Computed values

At the LDA level, wurtzite BP shows a ΔE relative to the ZB phase of 9.88 meV atom⁻¹. At the PBEsol level, SiGe (space group No. 51) shows a ΔE relative to the ZB phase of -3.75 meV atom⁻¹.